With DFT (PBEsol), we obtain for Al3AsSb2 [P3m1] (at 2 GPa) a frequency of the lowest Γ-point optical mode (negative values denote imaginary frequencies) of 41.48 cm^-1, a mean κ_lat (T = 300 K) of 25.13 W/m·K, a κL (⊥ c, 300 K) of 26.61 W/m·K, a c-axis κ_lat at 300 K of 22.18 W/m·K and a directionally averaged lattice thermal conductivity at 300 K without isotope scattering of 25.48 W/m·K.
With N12, we obtain for Sn6STe5 [P-3m1] (-4.5% biaxial strain in the (10-10) plane) an average in-plane stress (σxx + σyy)/2 (tensile > 0) of -3.026 GPa.
With DFT (PBEsol), we obtain for ScInAl2N4 [P-4m2] (at 5 GPa) a frequency of the lowest Γ-point optical mode (negative values denote imaginary frequencies) of 114.4 cm^-1.
Calculations on Au5Cu4 [I4/mmm] with MACE-MPA-0 (machine-learned potential) yield an incompressibility of 133 GPa.
With HSE12s, we obtain for hexagonal Pd2Ge [P-62m] a mean atomic volume of 14.8 Å³ per atom.
With PET-OMat-S (machine-learned potential), we obtain for InAlB2P4 [Pmm2] (at 7.5 GPa) a mean atomic volume of 15.9 Å³ per atom.
With MACE-MPA-0 (machine-learned potential), we obtain for TaSbO5 [P4/nmm] a heat of formation of -2.12 eV/atom.
With HSE06 hybrid DFT, we obtain for HgSc2SeTe3 [P1] (constrained to the HgAl2SeTe3 lattice) a frequency of the lowest Γ-point optical mode (negative values denote imaginary frequencies) of 27.72 cm^-1.
Calculations on Ti3Ru [Fm-3m] with r2SCAN meta-GGA yield a magnetic moment of 0.72 Bohr magnetons per atom.
With r2SCAN meta-GGA, we obtain for CsRhS2 [R-3m] a conduction-band effective mass of 0.42 m_e.
With r2SCAN meta-GGA, we obtain for ordered In0.5Ga0.5N [P-4m2] ((100) in-plane biaxial strain of -2%) a mean atomic volume of 13.1 Å³ per atom.
With r2SCAN meta-GGA, we obtain for Si3CSn2 [Imm2] a longest C–neighbour distance in the first coordination sphere of 2.302 Å.
Calculations on NaLiCdTiO4 [I-4] ((001) in-plane biaxial strain of -3%) with r2SCAN+D3(BJ) yield a ⟨ε∞⟩ of 3.377, a n∞ (orientational average) of 1.838 and a birefringence Δn (ne − no) of 0.088.
Calculations on YbAgRuSi2 [F222] with DFT (PBEsol) yield a mean atomic volume of 16.7 Å³ per atom.
Calculations on ordered Ge0.125Si0.875 [Cm] ((001) in-plane biaxial strain of -0.8%) with PET-OMAD-S (machine-learned potential) yield a frequency of the lowest Γ-point optical mode (negative values denote imaginary frequencies) of 83.57 cm^-1.
With PET-OMat-S (machine-learned potential), we obtain for Ga4Al2N4SbP [Cm] a Hill-averaged shear modulus GH of 61.38 GPa, a polycrystalline Young's modulus (Hill) of 155.2 GPa, a Γ-point frequency of the computational cell's topmost phonon branch of 642.9 cm^-1, a Poisson's ratio (Voigt–Reuss–Hill average) of 0.265, a Vickers hardness (empirical model) of 9.268 GPa and a longitudinal sound velocity vl (polycrystalline) of 6.191 km/s.